formula	space group	system	theory	remark	result
MoAsP	Pmc2_1	superlattice, 1/1 stacking	OFR2	-	density of states within about 0.4 eV of the Fermi level 0.224 states/eV per atom
IrPtSi2	Pmc21	1 + 1 superlattice	PBEsol	-	density of states within about 0.4 eV of the Fermi level 0.164 states/eV per atom
BaN2	C2/c	-	r2SCAN	-	density of states within about 0.4 eV of the Fermi level 0.518 states/eV per atom
AgCu3Au3In	P-6m2	superlattice, 3/3 stacking	TM	doubtful: the k-mesh, or the interpolation on it, may be too coarse	density of states within about 0.4 eV of the Fermi level 0.278 states/eV per atom
Cs2MoI6	P-3m1	-	AM05	-	density of states within about 0.4 eV of the Fermi level 0.451 states/eV per atom; spin polarisation near the Fermi level 86.33 %; largest spin moment on one atom 1.784 μB
Zr4Ni	I4/m	-	r2SCAN	-	density of states within about 0.4 eV of the Fermi level 1.234 states/eV per atom
Ti2TaNbC3	Cm	1 + 1 superlattice	MVS	-	density of states within about 0.4 eV of the Fermi level 0.363 states/eV per atom
L12 TiPt3	Pm-3m	-	OFR2	doubtful: the average over energy may be far from the value at the Fermi level itself, and can even change the other way	density of states within about 0.4 eV of the Fermi level 0.689 states/eV per atom
MnCu4ZnInGa	P4mm	superlattice, 2/2 stacking	EV93	-	density of states within about 0.4 eV of the Fermi level 0.346 states/eV per atom; spin polarisation near the Fermi level -21.83 %; largest spin moment on one atom 3.536 μB
Au2MnRhS4	P2/c	superlattice, 2/2 stacking	r2SCAN	-	density of states within about 0.4 eV of the Fermi level 0.304 states/eV per atom; spin polarisation near the Fermi level 41.35 %; largest spin moment on one atom 3.448 μB
Tb2CuInC	P4/mmm	-	HSE12s	-	density of states within about 0.4 eV of the Fermi level 0.506 states/eV per atom; spin polarisation near the Fermi level 2.06 %; largest spin moment on one atom 6.064 μB
V2CSn MAX phase	-	-	vdW-DF3-opt1	-	density of states within about 0.4 eV of the Fermi level 0.778 states/eV per atom
CaPd2GeSi	P4/nmm	-	MS-PBEl	-	density of states within about 0.4 eV of the Fermi level 0.470 states/eV per atom
Mn2CoRhZn4	P4/mmm	superlattice, 2/2 stacking	AM05	-	density of states within about 0.4 eV of the Fermi level 0.661 states/eV per atom; spin polarisation near the Fermi level -46.36 %; largest spin moment on one atom 3.539 μB
PbZnSbF	P4/nmm	-	r2SCAN	-	density of states within about 0.4 eV of the Fermi level 0.140 states/eV per atom
tetragonal yttrium dicarbide	-	-	HSE06	-	density of states within about 0.4 eV of the Fermi level 0.213 states/eV per atom